At the r²SCAN+rVV10 level, a cubic SrO(100)/cubic Sc₄C₃(100) stack shows a minimum interfacial distance of 2.08 Å.
According to r²SCAN+rVV10, a TaN(101̄0) [P6̄m2]/tetragonal AgInS₂(110) stack, lattice match 3 has a minimum interfacial distance of 2.35 Å and an interface dipole of -0.335 eV.
At the r²SCAN+rVV10 level, a fcc Ag(100)/perovskite SrBiO₃(010) stack shows a minimum interfacial distance of 2.17 Å and an interface dipole of -0.343 eV.
According to r²SCAN+rVV10, a fcc Ag(100)/hexagonal GdInO₃(101̄0) stack has a minimum interfacial distance of 2.28 Å and an interface dipole of 0.618 eV.
According to r²SCAN+rVV10, a hexagonal Ta₅N₆(101̄0)/orthorhombic Ca₃VN₃(100) stack has a minimum interfacial distance of 2.10 Å and an interface dipole of 2.01 eV.
At the r²SCAN+rVV10 level, I41md NbAs(101) on Ibam SiSe2(010) shows a minimum interfacial distance of 2.58 Å and an interface dipole of -0.199 eV.
According to r²SCAN+rVV10, a hexagonal NbSe₂(0001)/anti-bixbyite Mg₃P₂(110) stack has a minimum interfacial distance of 2.33 Å and an interface dipole of 1.27 eV.
At the r²SCAN+rVV10 level, P42/mnm CoGa3(111) on R-3m Ca2PI(0001) shows a minimum interfacial distance of 2.59 Å and an interface dipole of -0.0836 eV.
According to r²SCAN+rVV10, a fcc Cu(100)/tetragonal BaSrTi₂O₆(110) [perovskite (100)] stack, lattice match 2 has a minimum interfacial distance of 2.02 Å and an interface dipole of 0.320 eV.
At the r²SCAN+rVV10 level, a cubic CoGa(110)/cubic GeTe(100) stack shows a minimum interfacial distance of 2.57 Å and an interface dipole of 0.876 eV.
According to r²SCAN+rVV10, a fcc Al(110)/rhombohedral TlBiTe₂(101̄4) stack has a minimum interfacial distance of 2.72 Å and an interface dipole of 0.192 eV.
According to r²SCAN+rVV10, Pmmn CuTe(001) on Cmc21 Bi2GeO5(110) has a minimum interfacial distance of 3.52 Å and an interface dipole of -0.0530 eV.